Calculated properties

When C on the O site next to a H interstitial in HfZrO4 (Pc) (polar orthorhombic phase, Hf and Zr in alternate (001) planes, charge 0, spin 1/2, on the O site with 2 Hf and 1 Zr at a mean 2.11 Å, about C1 symmetry, nucleus: O with 2 Zr at 2.03 to 2.14 Å and 1 Hf at 2.18 Å, 2.76 Å from the atom with the most spin) is calculated with r²SCAN on HSE06 geometries (remark: this charge is never the stable one; in a test radical the isotropic part was over 25% off the all-electron value), the isotropic ¹⁷O hyperfine constant A_iso is -15.4 MHz and the ¹⁷O axial hyperfine parameter b with A∥ = a + 2b is -6.98 MHz.

We ran hybrid DFT (HSE06) on N on the O site in rutile GeO2 (charge 0, spin 1/2, about C2v symmetry, nucleus: O with 3 Ge at 1.87 to 1.91 Å, 2.69 Å from the atom with the most spin, mean of 4 alike) and found that its isotropic ¹⁷O hyperfine constant A_iso is -1.71 MHz, its ¹⁷O axial hyperfine parameter b with A∥ = a + 2b is -2.35 MHz, its quadrupolar coupling constant χ of oxygen-17 is 7.84 MHz, its electric field gradient asymmetry parameter is 0.11, its atomic spin population (Voronoi partitioning) is 0.010 electrons and its p-orbital spin population in the atom's PAW sphere is 0.009 electrons.

We ran DD-PBE0 on HSE06 geometries on Mn on the Hf site in monoclinic HfO2 (charge +2, spin 5/2, about C1 symmetry, nucleus: O with 1 Mn at 1.83 Å and 2 Hf at 2.12 to 2.17 Å, 1.83 Å from the atom with the most spin) and found that its isotropic ¹⁷O hyperfine constant A_iso is -2.07 MHz, its ¹⁷O axial hyperfine parameter b with A∥ = a + 2b is -4.15 MHz, its quadrupolar coupling constant χ of oxygen-17 is -4.16 MHz and its atomic spin population (Voronoi partitioning) is 0.108 electrons.

When Al on the Ga site next to the O self-interstitial in β-Ga2O3 (C2/m) (charge -1, spin 1/2, on the Ga site with 6 O at a mean 2.00 Å, about C1 symmetry, nucleus: O with 2 Ga at 1.99 to 2.00 Å and 2 O at 2.12 to 2.13 Å, part of the defect and with the most spin) is calculated with DD-PBE0 on HSE06 geometries (remark: this charge is never the stable one), the isotropic ¹⁷O hyperfine constant A_iso is -43.5 MHz, the ¹⁷O axial hyperfine parameter b with A∥ = a + 2b is -117 MHz, the quadrupolar coupling constant χ of oxygen-17 is -10.1 MHz and the atomic spin population (Voronoi partitioning) is 0.701 electrons.